Simulation summary

formula & symmetry & case & functional & remark & κ_lat at 300 K with the defect modeled as a pure force-constant perturbation [W/m-K] \\
\hline
4H-SiC & P63mc & As on C's site, 4H polytype, hexagonal (h) C site, charge +1, no free-carrier scattering, 1e20 defects/cm³, averaged over directions & PBEsol (partly with r²SCAN force constants) + T-matrix and Boltzmann transport & the same calculation in r2SCAN missed its lab check on dopants that give free carriers; the defect's scattering is probably a little low & 313 \\